Simulation summary

1. wurtzite CdS in P63mc, +2% uniaxial strain along [11-20]: PET-OMAD-S (machine-learned potential) mean lattice thermal conductivity at 300 K 14.95 W/(m K), lattice thermal conductivity across the c axis at 300 K 14.39 W/(m K), lattice thermal conductivity along the c axis at 300 K 16.06 W/(m K), mean lattice thermal conductivity at 300 K with a single isotope of each element 15.71 W/(m K); vs experiment: unstrained CdS (P63mc): thermal conductivity = 0.16 W/(cm K) (283 K); unstrained CdS (greenockite, P63mc): thermal conductivity = 14 W/(m K) (in the basal plane); unstrained CdS (wurtzite, P63mc): thermal conductivity = 0.2 W/(cm K) (along c)
2. Mg1 S2 Sn1 in P3m1: SCAN (remark: doubtful) mean electron mass 0.57 m_e
3. VSnS2Se2 in P-3m1: HSE06+D3(BJ) (remark: without LO-TO splitting) top optical phonon 386 cm-1
4. stannite Cu2ZnSiS4 in I-42m: DFT (PBEsol) (remark: doubtful) static permittivity 10
5. As2 Ga5 Sb3 in Imm2: DFT (PBEsol) energy of formation -0.2 eV/atom
6. AgRhSnS4 in Imma: DFT (r2SCAN) (remark: without LO-TO splitting) top optical phonon 381 cm-1
7. As1 Ga1 Ge1 Te1 in P3m1: r2SCAN+D3(BJ) (remark: doubtful: the gap is so narrow that the bands may be inverted) hole mass (harmonic mean over directions) 0.174 m_e
8. O1 Rb6 Te2 in Fm-3m: DFT (r2SCAN) energy of formation -1.2 eV/atom
9. C2 Hg1 N2 S2 in P21/c: DFT (LDA) (remark: doubtful: it includes the strain energy of another functional's geometry) energy of formation 0.3 eV/atom; vs experiment: C2 Hg1 N2 S2 (thiocyanate, C2/m): formation enthalpy = 48 kcal/mol (single crystal)
10. AgGaSe2 in P42/m: DFT (PBEsol) elastic constant C33 41.35 GPa, elastic constant C44 0.69 GPa, Poisson's ratio (Hill average) 0.320
11. In1 Mg1 Rh2 in Fm-3m: AM05 density of states within about 0.2 eV of the Fermi level 0.344 states/eV per atom, mean Fermi velocity 6.742 10⁵ m/s
12. Bi6 La1 Lu2 Y3 in C2/m: hybrid DFT (HSE06) calculated band gap 0.0 eV
13. γ-MoNi3: DFT (r2SCAN) density of states within about 0.2 eV of the Fermi level 0.734 states/eV per atom
14. A15 Ta3Au: hybrid DFT (HSE06) calculated band gap 0.0 eV; vs experiment: band gap = 0 eV (A15, a metal, no gap)
15. Bi1 Cu1 Te1 in Pmn21: DFT (r2SCAN) (remark: without LO-TO splitting) top optical phonon 165 cm-1
16. As1 N6 Sb1 in R3: DFT (PBEsol) (remark: doubtful) mean electronic relative permittivity 10.58, long-wavelength refractive index (mean over directions) 3.253